First-principles data

| formula | space group | system | method | result | expt. |
|---|---|---|---|---|---|
| 2H-tin disulfide | #164 | under biaxial strain of +1% in the (0001) plane | PBE+D3(BJ) | length of lattice vector a 3.710 Å; c-axis length 5.737 Å; ρ_calc 4.441 g/cm³; average nearest-neighbor distance 2.596 Å; shortest S–neighbor distance in the first coordination shell 2.596 Å; longest S–neighbour distance in the first coordination sphere 2.596 Å | unstrained SnS2 (CdI2 type (C6), P-3m1): a = 3.645 Å; unstrained SnS2 (berndtite, P-3m1): density = 4.5 g/cm³ (synthetic) |
| ScInN2 | R3m | - | PET-OMat-S (machine-learned potential) | bulk modulus K 127 GPa | - |